Calculated properties

r2SCAN run on trigonal NaLaEuH₆ (space group P3) finished: per-atom electron population of the occupied Eu(4f) states = 6.9, europium 4f band centre (filled states only, valence band top at zero) = -0.10 eV, per-atom electron population of the occupied H(1s) states = 1.2, hydrogen 1s band centre (filled states only, valence band top at zero) = -4.00 eV
r2SCAN+rVV10 run on monoclinic C₁₀H₁₆MnO₉S (space group P2₁) finished: G = 6.3 GPa, modulus of elasticity = 17.2 GPa, Poisson ratio = 0.36, mass density = 1.83 g cm⁻³, bulk modulus = 20.5 GPa, universal anisotropic index = 4.4
r2SCAN+rVV10 run on monoclinic (O₂)SnF₅ (space group C2) finished: average QTAIM atomic volume of Sn = 9.3 Å³, average QTAIM atomic volume of O = 11.3 Å³, average QTAIM atomic volume of F = 15.2 Å³
r2SCAN run on monoclinic Sc₄NiRh (space group C2/c) finished: reflectance at 450 nm = 44 %, reflectance at 550 nm = 44 %, reflectance at 633 nm = 51 %, reflectance at 650 nm = 51 %
r2SCAN run on orthorhombic Mn₅Ni (space group Amm2) finished: formation energy from the elements = -0.07 eV per atom
r2SCAN run on cubic Co₈MnS₈ (space group Fm3̄m) finished: magnetization = 0.093 T, spin polarization at the Fermi level = -17 %
r2SCAN run on Zr2Ni4GaAl (space group P-3m1) finished: Fermi-level density of states = 0.68 per eV per atom
r2SCAN run on monoclinic Na₂HfSe₃ (space group C2/m) finished: average volume per atom = 23.7 Å^3/atom
r2SCAN+rVV10 run on KHIF (space group Cm) finished: per-atom electron population of the occupied K(3p) states = 6.0, potassium 3p band centre (filled states only, valence band top at zero) = -12.31 eV, per-atom electron population of the occupied H(1s) states = 0.4, hydrogen 1s band centre (filled states only, valence band top at zero) = -7.40 eV, per-atom electron population of the occupied I(5p) states = 5.6, iodine 5p band centre (filled states only, valence band top at zero) = -0.61 eV
r2SCAN run on orthorhombic TaWPd₆ (space group Pmm2) finished: L* value = 80, a* = -1, yellowness (b*) = 0.00, C*ab = 1
r2SCAN+rVV10 run on monoclinic Si(SO₄)₂ (space group C2/m) finished: elastic constant C44 = 8.9 GPa, elastic constant C55 = 19.4 GPa, elastic constant C66 = 8.6 GPa, elastic constant C15 = -0.9 GPa, elastic constant C25 = -1.8 GPa, elastic constant C35 = -21.4 GPa
r2SCAN run on tetragonal Mg₂TiGa (space group P4/mmm) finished: σ_abs/V for a small spherical nanoparticle in water at λ = 400–700 nm = 15 μm²/μm³, σ_abs/V for a small spherical nanoparticle in water at λ = 700–1350 nm = 3.5 μm²/μm³
r2SCAN run on Bi2ZnO6 (space group P42/mnm) finished: σ_abs/V for a small spherical nanoparticle in water at λ = 400–700 nm = 8.6 μm²/μm³, σ_abs/V for a small spherical nanoparticle in water at λ = 700–1350 nm = 3.4 μm²/μm³
r2SCAN+rVV10 run on trigonal Tl₃IBr₂ (space group P3̄m1) finished: effective hole mass parallel to the ab plane = 0.41 m0, hole effective mass along the c axis = 0.44 m0
HSE06 run on rhombohedral Ru(CO)₃(BF₄)₂·3H₂O (space group R3̄) finished: calculated Eg = 6.19 eV
r2SCAN run on Cu2FeGeS4 (space group I-4) finished: mean atoms-in-molecules (AIM) charge on Cu = 0.56 e, mean atoms-in-molecules (AIM) charge on Fe = 1.05 e, mean atoms-in-molecules (AIM) charge on Ge = 1.32 e, mean atoms-in-molecules (AIM) charge on S = -0.87 e
r2SCAN+U+rVV10 run on triclinic iron(II) hydrazinium sulfate (space group P1̄) finished: per-atom electron population of the occupied Fe(3d) states = 6.2, iron 3d band centre (filled states only, valence band top at zero) = -3.09 eV, per-atom electron population of the occupied N(2p) states = 3.8, nitrogen 2p band centre (filled states only, valence band top at zero) = -7.71 eV, per-atom electron population of the occupied H(1s) states = 0.4, hydrogen 1s band centre (filled states only, valence band top at zero) = -8.47 eV
r2SCAN run on tetragonal MgInGaS₄ (space group I4̄) finished: zz component of the Mg electric-field-gradient tensor in its principal axis system = 0.62 ×10²¹ V/m², Mg-site field-gradient asymmetry parameter = 0.00, Mg quadrupolar coupling constant CQ (absolute value) = 2.98 MHz, highest Mg NQR frequency = 0.895 MHz, zz component of the In electric-field-gradient tensor in its principal axis system = -1.60 ×10²¹ V/m², In-site field-gradient asymmetry parameter = 0.00
r2SCAN run on monoclinic La₄Y₁₁S₂₂ (space group C2/m) finished: formation energy from the elements = -2.46 eV per atom
r2SCAN run on hexagonal HoHg₂ (space group P6/mmm) finished: Ho site magnetic moment without 4f moments = 0.11 μ_B
r2SCAN run on orthorhombic Mg₄AgIn₂ (space group Cmmm) finished: per-atom electron population of the occupied Ag(4d) states = 9.8, EF-referenced center of mass of the occupied Ag 4d partial DOS = -5.47 eV, per-atom electron population of the occupied In(5s) states = 1.6, EF-referenced center of mass of the occupied In 5s partial DOS = -5.52 eV, per-atom electron population of the occupied In(5p) states = 3.1, EF-referenced center of mass of the occupied In 5p partial DOS = -2.60 eV
r2SCAN run on MgAgGa (space group P-6m2) finished: reflectance at 450 nm = 79 %, reflectance at 550 nm = 73 %, reflectance at 633 nm = 66 %, reflectance at 650 nm = 64 %
r2SCAN+rVV10 run on RbLiSe (space group P4/nmm) finished: bulk modulus B = 26 GPa
r2SCAN+rVV10 run on orthorhombic BiI₂F (space group Immm) finished: electron effective mass parallel to the layers = 0.37 m0, electron DOS mass mde = 1.7 m0, effective conduction band density of states (300 K) = 5.8e+19 cm^-3, energy of the next conduction band above the lowest one = 0.40 eV, effective hole mass = 1.2 m0, in-plane hole effective mass m*h,∥ = 0.91 m0